Calculated properties

CsRbAgInBr6 (F-43m)
functional: PBE
remark: doubtful: it includes the strain energy of another functional's geometry
formation energy: -1.22 eV atom⁻¹

CdZn4S5 (R3m)
functional: LDA
remark: doubtful: it includes the strain energy of another functional's geometry
formation energy: -0.86 eV atom⁻¹

CdTe (P63/mmc)
functional: LDA
formation energy: -0.20 eV atom⁻¹
lab value: CdTe (F-43m): formation enthalpy -102 kJ/mol (293 K)

TaCrN2 (P-6m2)
functional: PBE
remark: not the ground state
formation energy: -0.68 eV atom⁻¹